FeGa$_2$(PO$_4$)$_3$ (space group #5) / r2SCAN+U / enthalpy of formation -2.33 eV per atom
Ca2CoRh2Ir2B4 (space group Fmmm) / r²SCAN / L* value 77 / redness (a*) 0.00 / yellowness (b*) 6 / chroma (C*$_{ab}$) 6
Cs$_2$OsO$_3$ (space group #194) / r2SCAN+rVV10 / enthalpy of formation -1.44 eV per atom
MgV$_5$Ru$_6$ (space group #71) / r²SCAN / bulk resistivity times mean free path along the axis where the product is largest 13.3 ×10⁻¹⁶ Ω m² / current spin polarisation P 17 %
La$_2$Ni$_3$AgSb$_4$ (space group #115) / r²SCAN / interband part of Im ε(ω) at a photon energy of 3 eV 12 / interband part of Im ε(ω) at a photon energy of 5 eV 8.8
C17H9ClO3 (space group P-1) / r²SCAN / r²SCAN bandgap excluding SOC 2.63 eV
CaBiCrO$_5$ (space group #61) / r2SCAN+U / V/N 14.6 Å³/atom
BaAl2Si2O8 (space group P21/c) / r²SCAN / main component V$_{zz}$ of the EFG tensor at Ba 8.72 ×10²¹ V/m² / quadrupole asymmetry parameter for barium 0.33 / magnitude of the Ba quadrupole coupling constant 49.8 MHz / highest Ba NQR frequency 25.3 MHz
PaHIBr (space group #160) / r2SCAN+rVV10 / main component V$_{zz}$ of the EFG tensor at H -0.43 ×10²¹ V/m² / quadrupole asymmetry parameter for hydrogen 0.00 / magnitude of the H quadrupole coupling constant 0.030 MHz / highest H NQR frequency 0.022 MHz / main component V$_{zz}$ of the EFG tensor at I 6.26 ×10²¹ V/m² / quadrupole asymmetry parameter for iodine 0.00
NbVW$_6$ (space group #123) / r²SCAN / N(E$_F$) with SOC 0.38 per eV per atom / cohesion energy calculated with SO coupling 7.13 eV per atom
Ra2MnSi2O7 (space group P-421m) / r2SCAN+U / main component V$_{zz}$ of the EFG tensor at Ra 17.8 ×10²¹ V/m² / quadrupole asymmetry parameter for radium 0.66 / main component V$_{zz}$ of the EFG tensor at Mn 6.82 ×10²¹ V/m² / quadrupole asymmetry parameter for manganese 0.00 / magnitude of the Mn quadrupole coupling constant 54.4 MHz / highest Mn NQR frequency 16.3 MHz
KYZnCl$_6$ (space group #163) / HSE / calculated band-gap energy 5.99 eV
Ti$_6$PtTe$_2$ (space group #189) / r²SCAN / ħω_p 2.53 eV / Fermi velocity v$_F$ (rms) 2.70 ×10⁵ m/s / λ × ρ$_0$ 21.4 ×10⁻¹⁶ Ω m² / ħω_p,min 1.46 eV / maximum plasma energy ħω_p 3.87 eV / electrical resistivity times electron mean free path (ρ·λ) for transport along the best axis 9.36 ×10⁻¹⁶ Ω m²
TlNpBr$_5$ (space group #15) / r2SCAN+U / main component V$_{zz}$ of the EFG tensor at Tl -3.64 ×10²¹ V/m² / quadrupole asymmetry parameter for thallium 0.42
BaMg$_6$Sn$_6$ (space group #71) / r²SCAN / unscreened plasma energy of the conduction electrons 3.97 eV / smallest principal value of unscreened ħω_p 2.89 eV / position of the lowest plasmon resonance 12.25 eV / −ε′/ε″ (633 nm) 0.07 / opaque-surface solar absorptance α$_{sol}$ 34 % / VLT (10 nm film) 13 %
SrYCu$_2$O$_5$ (space group #123) / r²SCAN / d$_{NN}$(Cu–O) 1.93 Å / d$_{NN}$(Y–O) 2.38 Å / d$_{NN}$(Sr–O) 2.70 Å